At the r²SCAN ΔSCF level, the Al–Be complex (Al(Ga)–Be(Ga)) in wurtzite GaN (charge -1, atom: Be with 4 N at 1.82 to 1.85 Å, part of the defect) (remark: such values missed their lab check, which had only other elements; functionals differ on Be's initial-state shifts) shows an initial-state part of the Be 1s shift (relative to Be on Ga's site at charge -1) of 0.07 eV and a final-state (screening) part of the Be 1s shift (relative to Be on Ga's site at charge -1) of 0.00 eV.